First-principles data

Compound, System, Functional, Remark, Result
"one Pt atom on free-standing pristine graphene, at 6% biaxial tension", where it lands, r2SCAN+rVV10, -, Pt Bader charge 0.07 e; Hirshfeld magnetic moment of Pt 0.00 μ_B; total magnetic moment 0 μ_B; shortest Pt–C distance d_min 2.05 Å
[ReO3(OH)(H2O)](aq) + HF ⇌ [ReO3F(H2O)2](aq), -, ωB97M-V/SMD//B3LYP-D4 with 12 explicit outer waters, "not checked against measurements, and ωB97M-V/SMD's mean absolute error on binding constants is 1.8 log units; a species may have a lower form", log10 equilibrium constant (25 °C) 4.1; standard Gibbs free energy of reaction at 25 °C -23.2 kJ mol⁻¹